Ti2CO2 [I-4m2], sheet, 1 layer; DFT-LDA; electron affinity 6.11 eV
Zr₂GeSiO₈ [#82], neutral Si_Zr (site 2 of 2), 24-atom cell; GGA-PBE; calculated largest spacing between adjacent energy levels near the Fermi level 2.788 eV; calculated energy gap between occupied and unoccupied states 2.788 eV
Zn₅S₃Se₂ [#8], neutral V_S (site 3 of 3), 30-atom cell, from the pure elements; revTPSS (remark: doubtful: it includes the strain energy of another functional's geometry); formation energy E_f 3.39 eV
CuAu-type InGaAs₂; GGA-PBEsol; lattice parameter along the a axis 4.148 Å; c-axis lattice parameter 5.903 Å
ThOs₂Si₂ [#139], (100) face, 6.3 Å film; GGA-PBEsol; γ_surf 2.56 J m-2
Hf₃Ge₃N₄O₆ [#38]; GGA-PBEsol; largest normal-mode wavenumber at the simulation cell's Brillouin-zone center 776.7 cm^-1
InGaSSe [#186], sheet, 1 layer; HSE06@PBE (remark: doubtful); VBM depth below vacuum 6.31 eV
zinc blende aluminum monophosphide [#216], (110) face, 15.6 Å film; GGA-PBE; electron affinity 4.46 eV
MnFe₂Co [#99], (110) face, 3.9 Å film; GGA-PBEsol; DOS within ~0.2 eV of EF 1.194 states/eV per atom; spin polarization near the Fermi level -41.62 %; max. atomic spin moment ms 3.519 Bohr magnetons
Sc₅GaN₆ [#189]; GGA-PBEsol; directionally averaged hole effective mass (harmonic mean) 0.374 m₀; polycrystalline shear modulus in the Voigt-Reuss-Hill approximation 69.52 GPa; VRH-averaged elastic modulus E 183.9 GPa; largest normal-mode wavenumber at the simulation cell's Brillouin-zone center 638.6 cm^-1; Poisson's ratio νH in the Hill approximation 0.323; longitudinal acoustic velocity (polycrystalline average) 8.049 km s⁻¹
Pb₂Si [#44], (010) face, 13.9 Å film; GGA-PBE (remark: doubtful: the cells may differ in a second way, such as a distortion that only some of them made, so their differences needn't come from the stated change); WF 3.64 eV
CuPt-ordered InGaSb2 [R3m], Sn substituting for Ga, under -1.5% of biaxial strain in the (0001) plane ({111} on the underlying cubic axes), 1 in 7; GGA-PBEsol; lattice parameter along the a axis 4.400 Å; c-axis lattice parameter 22.40 Å; average distance from the impurity site to the 4 nearest atoms 2.851 Å; change in average atomic volume 1.153 %